DFT results

Q: What does r2SCAN ΔSCF on r2SCAN+rVV10 geometries give for a Ru atom (bonded to 8 C) of intact adsorbed RuCpEt(CO)2 on amorphous Al2O3 with 7.2 OH per nm² (coverage 0.90 per nm²) (remark: its lab check passed, but had no case like this; one small patch, and a learned potential made the glass; the surface is metastable, as it has a lower form; its calibration, in a metal, may not carry over; less sure for a transition metal in a compound)?
A: The Ru 3d5/2 XPS peak position on a binding-energy scale zeroed at the adsorbate-free surface's vacuum level and calibrated with one measured line is 287.24 eV.

Q: What does HSE06 on r2SCAN geometries give for an O atom (bonded to 2 In and 1 Ga; to 2 In and 2 Ga without the defect; 2.57 Å from the defect) at an O vacancy holding one H (charge +1; as H on metal; the missing O was bonded to 1 In and 2 Ga; nearest metals Ga at 1.8 Å, Ga at 1.8 Å, In at 2.2 Å, Zn at 3.4 Å and In at 3.4 Å) in low-density amorphous InGaZnO4 (5.53 g/cm³) (remark: such values missed their lab check; a learned potential made the glass)?
A: The ¹⁷O quadrupolar coupling constant C_Q is 5.53 MHz.

Q: What does LDA give for (Zn, Ti)-codoped w-AlN with Zn on 8.33% and Ti on 8.33% of cation sites (σ = 0, Al40Zn4Ti4N48 SQS (one configuration), homogeneous P reversal, wurtzite → h-BN-like → inverted wurtzite) (remark: not checked against measurements)?
A: The energy barrier for polarization reversal is 144.3 meV per formula unit, the E_reversed − E_initial (dopants fixed in place) is 3.1 meV per formula unit and the spontaneous polarisation along c, taken as half the switched charge is 131.4 μC/cm2.

Task: estimate the optB88-vdW//rev-vdW-DF2 result for the reaction BHCl* → BH* + Cl* on Mo(110) (remark: not checked against measurements).
Answer: energy change of the surface reaction, each species adsorbed on its own -0.81 eV

Q: What does transition-state theory on rev-vdW-DF2//r2SCAN+rVV10 give for the reaction Ta(NMe2)5 → Ta(NMe2)4* + NMe2* (Ta(NMe2)5 = pentakis(dimethylamido)tantalum) at a full inhibitor layer of acetic acid (bound by AcOH → C2H3O2* + ½ H2; 6.7 per nm²), less one molecule per cell, on bare Cu(111) (1.48 nm² cell, gas at 10 Pa) (remark: not checked against measurements; a surface atom is drawn up, over an unknown barrier; no saddle was found; the inhibitors move aside, over an unknown barrier; the product can fall back, so it assumes a further step that takes 1 s; the products lie above the transition state; with estimated vibrations)?
A: The log10 of the site-normalized net reaction rate in s⁻¹ at 150 °C, with competing channels neglected is -40.2, the log10 of the site-normalized net reaction rate in s⁻¹ at 250 °C, with competing channels neglected is -35.4 and the log10 of the site-normalized net reaction rate in s⁻¹ at 350 °C, with competing channels neglected is -32.1.

Q: What does ωB97M-V//ωB97X-D3(BJ) give for gaseous SiF2(NH3) (name: amminedifluorosilicon) (remark: not checked against measurements)?
A: The first vertical ionization energy is 8.84 eV and the adiabatic IE is 8.13 eV.

Task: estimate the scalar-relativistic Hartree-Fock result for a free pair of neutral chromium and germanium atoms (energies in the center-of-mass system, collision at zero impact parameter, lowest state found) (remark: not checked against measurements).
Answer: closest-approach distance at 1000 eV 0.535 angstrom and closest-approach distance at 3000 eV 0.3781 angstrom

Q: What does rev-vdW-DF2 give for the reaction SiCl* + H* → HCl* + Si* on Rh(211) (remark: this method missed its lab check; the path may rise further; only an estimate, as no saddle converged; a reactant or product has no intact minimum)?
A: The transition-state energy relative to the separately adsorbed reactants is 3.03 eV.

Task: estimate the r2SCAN result for the 180° domain wall on (010) in polar orthorhombic (Pca21) Hf0.5Zr0.5O2 (with the tetragonal pattern kept and the polar layers shifted by half a cell, cations ordered in planes that alternate along c) (remark: not checked against measurements).
Answer: domain wall energy 315.5 mJ/m², areal energy barrier for the whole domain wall to move by one step, oxygen not leaving its cation tetrahedron 71.4 mJ/m² and polarization change across the domain wall, O staying in its cation tetrahedron 103.7 μC/cm2

Q: What does r2SCAN+rVV10 give for the band of the scissor of CH2 bonded to two C (mixed with the antisymmetric deformation of CH3 bonded to C; one mode per cell) at the reacting site after the step O-H* + Si(nPr)Cl3 → O-Si(nPr)Cl2* + HCl on amorphous SiO2 with 4.1 OH per nm² (1.5 nm² cell) (remark: not checked against measurements; one small patch, and a learned potential made the glass; the product may have lower forms)?
A: The infrared intensity per cell for polarization perpendicular to the surface is 0.1 km/mol.

Task: estimate the PBEsol result for the Al vacancy (V(Al)) in L12 scandium trialuminide (remark: not checked against measurements).
Answer: relaxation volume ΔV_rel -1.4 Å³, min. slope of formation energy vs. (001) in-plane biaxial tensile strain across orientational variants of the defect 8 meV/%, upper bound over defect orientations of the formation energy change per unit tensile biaxial strain in the (001) plane 23 meV/%, dE_f/dε for uniaxial stress ∥ [100] (ε > 0 in tension, min. over orientations) -3 meV/% and strain derivative of the defect formation energy for uniaxial stress along [100] (tensile strain positive), maximum over defect orientations 10 meV/%

Q: What does r2SCAN + SOC + Boltzmann transport with a constant mean free path give for ZrTi2Ga4 (I4/mmm, No. 139) (relaxed using the r2SCAN functional) (remark: not checked against measurements)?
A: The relative resistivity change in a transverse magnetic field (orbital effect, averaged over three axes, B times mean free path of 100 T nm) is 0.88 %, the relative resistivity change in a transverse magnetic field (orbital effect, averaged over three axes, B times mean free path of 1000 T nm) is 33 %, the relative resistivity change from orbital motion in a longitudinal magnetic field, averaged over three axes at Bℓ = 100 T nm is 0.33 % and the relative resistivity change from orbital motion in a longitudinal magnetic field, averaged over three axes at Bℓ = 1000 T nm is 9.6 %.